At the r²SCAN level, an O atom (bonded to 3 Ga; 3.12 Å from the defect) at an O vacancy (charge +2; the missing O was bonded to 3 Ga; nearest metals Ga at 1.5 Å, Ga at 2.0 Å, Ga at 2.8 Å, Ga at 3.0 Å and Ga at 3.4 Å) in amorphous oxide of Ga and Zn in the atomic ratio 5:1 (remark: such values missed their lab check; a learned potential made the glass) shows a C_Q(¹⁷O) of 5.97 MHz and an asymmetry parameter η of the electric field gradient tensor of 0.34.
At the LAK on r2SCAN geometries level, an O atom (bonded to 3 In and 1 Ga; 3.31 Å from the defect) at an O vacancy holding one H (charge -1; as H on metal; the missing O was bonded to 2 In and 2 Ga; nearest metals Ga at 1.9 Å, In at 2.1 Å, In at 2.2 Å, Ga at 2.3 Å and Ga at 3.6 Å) in amorphous oxide of In and Ga in the atomic ratio 1:1 (remark: such values missed their lab check; a learned potential made the glass; metals trap two of the electrons, and in HSE06 such forms are almost never as stable as charge +1) shows a C_Q(¹⁷O) of -1.98 MHz.
At the r²SCAN level, an O atom (bonded to 3 In and 1 Zn; 3.21 Å from the defect) at interstitial H (charge +1; as a hydroxyl; nearest metals Zn at 2.5 Å, In at 2.6 Å, In at 2.6 Å, In at 3.0 Å and Zn at 3.2 Å) in amorphous oxide of In and Zn in the atomic ratio 5:1 (remark: such values missed their lab check; a learned potential made the glass) shows a C_Q(¹⁷O) of 2.27 MHz and an asymmetry parameter η of the electric field gradient tensor of 0.39.
At the r2SCAN with semicore states level, an O atom (bonded to 3 Ga and 1 Zn at 1.95 to 2.02 Å) in amorphous InGaZnO_x (In/Ga/Zn molar ratio 1/4/1) (sample 6, generated by quenching, no defect introduced) (remark: such values missed their lab check; a learned potential made the glass) shows a C_Q(¹⁷O) of -1.96 MHz.